the gas-phase reaction RhCl → Rh + Cl by PBE0-D3(BJ) (remark: spin-orbit coupling is treated only roughly) → Rh-Cl bond distance to the departing ligand in the reactant complex 2.256 Å, total Wiberg-Mayer bond order to the leaving ligand 0.77, relaxed force constant (1/compliance constant) of the scissile bond 198 N/m, total Bader charge of the departing ligand in the reactant complex -0.55 e, unrelaxed electronic dissociation energy 376 kJ/mol